First-principles data

MACE-MPA-0 (machine-learned potential) predicts that Na2ZnS2 (space group Ibam) has a formation energy per atom of -0.99 eV/atom. DFT (PBEsol) predicts that the (100) surface of Ga4AlP5 (space group I-4m2) (3.9 Å film) has a surface formation energy of 0.72 J m-2. In experiments on Ni (Fm-3m), the mean surface energy is 2.28 J/m² (solid-vapor surface). MEAM (force field) gives the (111) surface of Ni (space group Fm-3m) (16.3 Å film) a surface formation energy of 1.60 J m-2. DFT (PBEsol) predicts that a (010)-oriented Al3Ni2Pt surface (space group No. 65) (18.5 Å thick) has a surface formation energy of 1.78 J m-2. HSE06@PBE predicts that a (110)-oriented zinc-blende tin monocarbide surface (space group No. 216) (H-passivated thin film, t = 3.6 Å) has a calculated min. direct gap of 4.152 eV. optB88-vdW gives an I atom occupying a Te lattice site (ITe) (site 3 of 3) in ordered MoS0.75Se0.5Te0.75 (space group No. 8) (1 in every 6 substituted) a calculated largest spacing between adjacent energy levels near the Fermi level of 0.523 eV and a calculated HOMO-LUMO energy gap ΔE_HL of 0.000 eV. HSE06@PBE gives an isolated sheet of AgNO2 (silver(I) nitrite) (space group No. 44) (3-layer) a CBM depth below vacuum of 5.39 eV. PET-OMAD-S (machine-learned potential) gives ordered In0.5Ga0.5P (space group No. 31) an atomic volume of 22.6 Å³ per atom. DFT (PBE) predicts that an isolated sheet of MoS2 (moly disulfide) has a CBM depth below vacuum of 4.25 eV. PET-OMAD-S (machine-learned potential) predicts that the (001) surface of TiN (titanium(III) nitride) (10.6 Å thick) has a surface formation energy of 1.38 J m-2. revPBE+D3 gives a neutral Cu vacancy (VCu) in CuCaF4 (space group No. 140) (supercell size: 24 atoms) (remark: doubtful: the moment doesn't fit the electron count, so bands are partly filled on this k-mesh) a net magnetic moment of the simulation cell (spin only) of 2.133 Bohr magnetons and a largest local magnetic moment (spin contribution) of 0.907 Bohr magnetons. revPBE predicts that CdHfO3 (space group Cm) has an atomic volume of 13.2 Å³ per atom.